PET-OMat-S (machine-learned potential) gives Mn2SSe (No. 156) (remark: not the ground state) an energy of formation of -0.44 eV per atom. TPSS predicts that GePdPtSi (No. 11) (biaxial ε∥ = +1%, (100) plane) has a calculated band gap of 0.00 eV. optB88-vdW gives 1T-platinum disulphide a shear modulus (Hill average) of 38.18 GPa, a Young's modulus (Hill average) of 92.60 GPa, an elastic constant C11 of 204.8 GPa, an elastic constant C12 of 60.50 GPa and an elastic constant C13 of 29.31 GPa. GGA-PBEsol predicts that MgO6Y2Zr (No. 14) (same cell size and shape as Y2CdZrO6) has a mean electron mass of 0.99 electron masses.